First-principles data

| formula | case | theory | remark | result |
|---|---|---|---|---|
| Ru substituting for Sc at the Σ5 (210)[001] symmetric tilt grain boundary in L12 Al3Sc | substituting on the most open Sc site, one solute atom per 1.12 nm² | r2SCAN meta-GGA | not checked against measurements | segregation energy from a substitutional site in bulk Al3Sc (negative if bound) -0.47 eV |
| Cl-for-Al substitution at the coincidence-site-lattice interface of Al3Sc(111) with O-terminated α-quartz SiO2(0001) | substituting for Al 0.6 Å from the interface plane, one solute atom per 0.87 nm², matched at 3:4 surface cells, rotated by 30°, SiO2 strained by 1.7% and 1.7% | r2SCAN meta-GGA | not checked against measurements; an idealized interface, with no sites tried inside the SiO2; the partner has distorted; a lower structure may exist; the solute relaxes over 1 Å off that site | segregation energy from a substitutional site in bulk Al3Sc (negative if bound) -2.69 eV |
| atom of aluminum replacing scandium at the coincidence interface joining the (111) face of Al3Sc to the (0001) face of titanium | one antisite atom per 0.87 nm², matched at 1:4 surface cells, rotated by 0°, Ti strained by -1.6% and -1.6% | DFT (PBEsol) | not checked against measurements; an idealized interface, with no sites tried inside the Ti | segregation energy from a substitutional site in bulk Al3Sc (negative if bound) (most stable site) -1.45 eV |
| S substituting for Sc at the coincidence interface of Al3Sc(111) with Si-terminated 3C-SiC(111) | one solute atom per 1.16 nm², matched at 4:13 surface cells, rotated by 13.9°, SiC strained by 4.1% and 4.1% | r2SCAN meta-GGA | not checked against measurements; an idealized interface, with no sites tried inside the SiC | segregation energy from a substitutional site in bulk Al3Sc (negative if bound) (most stable site) -2.36 eV |
| Sc substituting for Al at the coincidence interface of Al3Sc(111) with Ru(0001) | one antisite atom per 0.87 nm², matched at 3:13 surface cells, rotated by 16.1°, Ru strained by 2.7% and 2.7% | RPBE | not checked against measurements; an idealized interface, with no sites tried inside the Ru | segregation energy from a substitutional site in bulk Al3Sc (negative if bound) (most stable site) -0.46 eV |
| scandium on Al sites in the Al3Sc(111) / N-terminated TiN(111) coincidence interface | substituting on the most compressed Al site, one antisite atom per 0.87 nm², matched at 1:4 surface cells, rotated by 0°, TiN strained by -3.4% and -3.4% | r2SCAN meta-GGA | not checked against measurements; an idealized interface, with no sites tried inside the TiN | segregation energy from a substitutional site in bulk Al3Sc (negative if bound) -1.70 eV |
| Si-for-Sc substitution at the CSL interface of Al3Sc(111) and WC-type TaN(0001) (Ta-terminated) | substituting for Sc 3.6 Å from the interface plane, one solute atom per 0.87 nm², matched at 1:4 surface cells, rotated by 0°, TaN strained by -1.6% and -1.6% | r2SCAN meta-GGA | not checked against measurements; an idealized interface, with no sites tried inside the TaN | segregation energy from a substitutional site in bulk Al3Sc (negative if bound) -0.14 eV |
| Si substituting for Sc at the coincidence interface of Al3Sc(111) with two sheets of graphene | one solute atom per 0.87 nm², matched at 3:16 surface cells, rotated by 30°, graphene strained by 1.8% and 1.8% | RPBE+D4 | not checked against measurements; an idealized interface, with no sites tried inside the graphene; the solute relaxes over 1 Å off that site | segregation energy from a substitutional site in bulk Al3Sc (negative if bound) (most stable site) -0.41 eV |